Calculated properties

Crystal  Symmetry  Case  Method  Formation energy [eV atom⁻¹]  measured
rhombohedral TbThC  R3m, No. 160  -  r2SCAN+D4  -0.4  -
Chevrel-phase BiMo6Se8  -  -  r2SCAN meta-GGA  -0.5  -
monoclinic SmCrO4Cl  C2/m, No. 12  -  r2SCAN+rVV10  -2.6  -
Na6PdSi2  R-3m  -  r2SCAN meta-GGA  -0.1  -
orthorhombic BiAlSe3  Ama2, No. 40  -  HSE06+D3  -0.6  -
monoclinic In8TiSi7O28  Cm, No. 8  -  r2SCANh  -2.5  -
trigonal CaCd2P2  P-3m1, No. 164  -  r2SCAN meta-GGA  -0.7  -
rhombohedral Sc5SeS4  R-3m, No. 166  -  DFT (PBEsol)  -1.9  -
sulvanite Cu3NbS4  P-43m, No. 215  -  r2SCAN meta-GGA  -0.7  -
Nb2AlC MAX phase  -  -  r2SCAN meta-GGA  -0.6  -
rock salt BaSe  Fm-3m, No. 225  -  r2SCAN+rVV10  -2.4  formation enthalpy = -364 kJ/mol (cubic)
NaPt3B  P6/mmm  -  DFT (PBEsol)  -0.4  -
monoclinic BaRhF5  C2/c, No. 15  -  r2SCAN meta-GGA  -2.8  -
tetragonal TmNi2P2  I4/mmm, No. 139  -  r2SCAN meta-GGA  -1.1  -
orthorhombic Ba4AgAuO6  Cmcm, No. 63  -  r2SCAN meta-GGA  -2.1  -
orthorhombic AgMg15Si16O48  Cmm2, No. 35  -  HSEsol  -2.7  -
rhombohedral Lu2SI2  R-3m, No. 166  -  r2SCAN+rVV10  -1.7  -
orthorhombic MnIr3Al4  Pmmm, No. 47  -  r2SCAN meta-GGA  -0.8  -
triclinic Cu15Mg8GeO32  P1, No. 1  -  r2SCAN+U  -1.3  -
orthorhombic Cd2ZnSe2S  Cmc21, No. 36  -  r2SCAN+rVV10  -0.8  -
Mo2Ni  I4/mmm  -  r2SCAN meta-GGA  0.1  -
CdGa2Se2  R-3m  -  rev-vdW-DF2  -0.3  -
sulvanite-type Cu3TaSe4  P-43m  -  r2SCAN meta-GGA  -0.6  -
orthorhombic Ti3Br  Cmcm, No. 63  no spin  r2SCAN meta-GGA  -0.1  -
TiBe4  I4/mmm  -  r2SCAN meta-GGA  -0.1  -
tetragonal CuPN2  I-42d, No. 122  -  B3LYP  -0.1  -
PtBiSb  P213  -  r2SCAN+rVV10  -0.4  -
ThHf2N4  Cmcm  -  r2SCAN meta-GGA  -1.9  -
cubic Zr4Rh2N  Fd-3m, No. 227  -  r2SCAN meta-GGA  -1.1  -
weberite-type Y3TaO7  C2221, No. 20  -  r2SCAN+rVV10  -3.8  -
Sr2LaBiO6  P21/c  -  r2SCAN meta-GGA  -2.6  -
orthorhombic Y3Zn4Si4  Immm, No. 71  -  r2SCAN meta-GGA  -0.5  -